DFT results

## 4H-silicon carbide (P6_3mc), fluorine–phosphorus complex (F_C–P_C), 4H polytype, charge +1, spin 1/2, on the quasi-cubic site of C and the quasi-cubic site of C, about C1 symmetry, nucleus: Si with 3 C at 1.86 to 1.88 Å, with the most spin
DD-PBE0 on HSE06 geometries results
Voronoi spin population of the atom: 0.388 electrons